First-principles data

## Σ43 (761)[-111] symmetric tilt grain boundary in bcc Mo
RPBE results
remark: the same calculation in r2SCAN missed its lab check
grain boundary energy: 1.500 J/m²

## Σ35 (513)[11-2] symmetric tilt grain boundary in fluorite CoSi2
r2SCAN results
remark: not checked against measurements
grain boundary energy: 1.221 J/m²
excess volume per area: 0.31 Å

## the asymmetric 41.0° grain boundary (1 -11 7)/(3 -3 1) (Σ57) in fcc Rh
PBEsol results
remark: not checked against measurements
grain boundary energy: 1.73 J/m²

## (325̄2) twin interface in Ru (hcp)
r2SCAN results
remark: this method missed its lab check
grain boundary energy: 2.035 J/m²
excess volume per area: 0.30 Å